Computed values

crystal & case & theory & remark & energy change on ligand uptake [eV] \\
\hline
unmodified ($\bar{1}$11) face of monoclinic-phase ZrO$_2$ & reaction Zr(SCH3)* + CH3SH(g) → Zr(SCH3)2* + H* (on O) at a top Zr atom (originally bonded to 6 O), 1.33 nm^2 surface supercell & ωB97M-V//r²SCAN+rVV10 & not checked against measurements; a state may be metastable & -1.39 \\